First-principles data

CdCr on a-Al2O3 was studied in r2SCAN with HSE06 band edges (remark: a learned potential made the glass; doubtful), where its Schottky barrier height for holes equals 4.438 eV.
NbTi on a-HfO2 was studied in r2SCAN with HSE06 band edges (remark: a learned potential made the glass; doubtful), where its Schottky barrier height for holes equals 4.226 eV.
Within r2SCAN with HSE06 band edges, Ni3Tc on a-HfSiO4 (remark: a learned potential made the glass; doubtful) is found to have a Schottky barrier height for holes of 4.102 eV.
Lu3Ni on a-SiO2 was studied in r2SCAN with HSE06 band edges (remark: a learned potential made the glass; doubtful), where its Schottky barrier height for holes equals 6.021 eV.
crystalline TaYN2 on a-ZrO2, with 2 interfacial O atoms per nm² was studied in r2SCAN with HSE06 band edges (remark: a learned potential made the glass; doubtful), where its Schottky barrier height for holes equals 4.251 eV.
crystalline Ni3Al on a-ZrO2 was studied in r2SCAN with HSE06 band edges (remark: a learned potential made the glass; doubtful), where its Schottky barrier height for holes equals 3.584 eV.
crystalline Ni3Ta on amorphous Al2O3 was studied in r2SCAN with HSE06 band edges (remark: a learned potential made the glass; doubtful), where its Schottky barrier height for holes equals 3.96 eV.
Ti3Si on amorphous HfSiO4 was studied in r2SCAN with HSE06 band edges (remark: a learned potential made the glass; doubtful), where its Schottky barrier height for holes equals 4.782 eV.